Computed values

r2SCAN gives the (101) Ta4SiB surface (space group P4/mcc, tetragonal) a workfunction of 3.70 eV.